DFT results

Formula, Space group, Theory, Remark, ΔE_f [eV atom⁻¹], observed
Ti2Zr2N3, C2/m, hybrid DFT (HSE06), doubtful: it includes the strain energy of another functional's geometry, -1.7, -
As2S5, C2/c, r2SCAN+D3(BJ), -, -0.1, As2S5 (amorphous): formation enthalpy = -146 kJ/mol (298.15 K)
GaAl3PAs2Sb, P1, hybrid DFT (HSE06), -, -0.5, -
AlIn2ScN4, I-4, DFT (r2SCAN), -, -0.9, -
SnGeSeTe, R3m, MACE-MPA-0 (machine-learned potential), -, -0.3, -
TiV3Mo8, P-4m2, PET-OMat-S (machine-learned potential), -, 0.3, -
MgCa2BaSi2O8, P-3, hybrid DFT (HSE06), -, -3.1, -
Co4Ni, I4/m, DFT (PBEsol), -, 0.0, -